| Compound | Space group | Theory | Remark | Mixing enthalpy with respect to Cm In3Al3S2Te4 and Cm In3Al3Se2Te4 [meV/atom] |
|---|---|---|---|---|
| Al3In3SeSTe4 | Cm | HSEsol | doubtful: it includes the strain energy of another functional's geometry | 0.193 |